First-principles data

* LaYBiAs (R3m): r²SCAN+rVV10 R(450 nm) 39 %, R(550 nm) 35 %, R(633 nm) 34 %, R(650 nm) 35 %
* Cs₂Sb₂OF₁₀ (P2/c): DFT-r2SCAN mean atomic volume 17.9 Å3/atom
* MgEuF₄ (Cmcm): DFT-r2SCAN effective mass of electrons along the crystallographic b axis 0.51 m0, electron effective mass m_e* along the c direction 0.60 m0, electron effective mass along a 0.63 m0
* Al₃Pt₂Ca₂ (C2/m): DFT-r2SCAN Ca-site V_zz -3.99 ×10²¹ V/m², η of the EFG at Ca 0.44, unsigned quadrupole coupling constant (QCC) of Ca 3.94 MHz, Ca NQR frequency ν_NQR (highest line) 0.827 MHz